- bare TiN(100), reaction [CH3O]* + Mo(NtBu)2(NMe2)2 → NMe2* + [CH3O]Mo(NtBu)2(NMe2) (Mo(NtBu)2(NMe2)2 = bis(tert-butylimido)bis(dimethylamido)molybdenum) at a full inhibitor layer of trimethoxy(propyl)silane (bound by Si(nPr)(OMe)3 → SiC5H13O2* + CH3O*; 1.7 per nm²), less one molecule per cell,, 1.78 nm² cell, gas at 10 Pa: transition-state theory on r²SCAN+rVV10 (remark: not checked against measurements; from a constrained structure, not a true saddle; in the adsorbed product the ligand only bridges to the surface; the constraint may raise the top; the products lie above the transition state; with estimated vibrations) common logarithm of the rate coefficient for the reverse process (per second) at 250 °C 8.0
- a free-standing (101) film of 4 cation layers cut from anatase (I41/amd) TiO2, 2×1 cell, with 1 H2O taken up on each face per 39 Å² cell: r²SCAN+rVV10 (remark: not checked against measurements) mean bond length in cation plane 1 from each surface, averaged over both sides 1.933 Å, mean bond length in cation plane 2 from each surface, averaged over both sides 1.943 Å